Task: estimate the LC-ωPBE-D3(BJ)/SMD//B3LYP-D4 result for the Br2-induced oxidation in water of the Cd–S linkage in a Cd(OH)(H2O)2–SH cluster representing CdS (3 extra explicit H2O, [etchant] = 1 M, multistep oxidation pathway) (remark: this method missed its lab check; includes the metal's uptake of water; the metal may hold too few waters).
Answer: Gibbs energy of the fourth transition state relative to the separated reactants (Cd-O forms and Cd-S breaks, 25 °C) -126.8 kJ/mol and Gibbs energy of the product complex relative to the separated reactants (25 °C) -165.4 kJ/mol